Task: estimate the GLLB-SC result for CuPt-ordered Ga2PAs [R3m] (at 1 GPa) (remark: doubtful).
Answer: effective mass of electrons 0.13 m₀

Task: estimate the DFT-r2SCAN result for NaGaHfTe4 [Cm, monoclinic].
Answer: heat of formation -0.74 eV/atom

Task: estimate the PET-OMat-S (machine-learned potential) result for FeRh2In3 [P4/mmm, tetragonal] (remark: not the ground state).
Answer: c44 61.71 GPa and νH 0.353

Q: What does HSE06+BSE give for zinc-blende BeS [F-43m] (-0.75% biaxial strain in the (111) plane)?
A: The index of refraction at 589 nm (excitons included) is 2.514.

Q: What does r2SCAN-L give for LaSb2 [Cmmm, orthorhombic] (at the lattice parameters of LaBi2)?
A: The density of electronic states g(E) within roughly 0.2 eV on either side of the Fermi level is 0.455 states/eV per atom.

Q: What does rev-vdW-DF2 give for Sn2As2Te5 [P-3m1, trigonal] (-1.5% (0001) biaxial strain, out-of-plane dimension fixed)?
A: The E(ε) − E(0) is 4.737 meV per atom and the mean biaxial stress (tension positive) is -1.736 GPa.

Q: What does DFT-PBEsol give for Pt2CuZn [Cmmm, orthorhombic]?
A: The density of electronic states g(E) within roughly 0.2 eV on either side of the Fermi level is 0.405 states/eV per atom, the Fermi velocity averaged over the Fermi surface is 6.436 10⁵ m/s, the Voigt–Reuss–Hill shear modulus is 69.86 GPa, the VRH Young's modulus is 189.1 GPa, the relative energy vs. the I4/mmm polymorph is 3.31 meV per atom and the νH is 0.353.

Q: What does CHGNet 0.3.0 (machine-learned potential) give for MnFe2Si [Fm-3m] (+1% biaxial strain in the (001) plane)?
A: The E(ε) − E(0) is 0.504 meV per atom and the mean biaxial stress (tension positive) is 0.686 GPa.